Calculated properties

WN(101̄0) slab [#186], 10.1 Å thick film | PBE | mean nearest-neighbour distance 1.998 Å | extent of the slab's atomic coordinates along the surface normal 8.770 Å | shortest interatomic distance 1.962 Å
ordered In₀.₅Al₀.₅N(110) slab [#122], 10.0 Å thick film | PBEsol | mean nearest-neighbour distance 1.921 Å | extent of the slab's atomic coordinates along the surface normal 8.644 Å | shortest interatomic distance 1.799 Å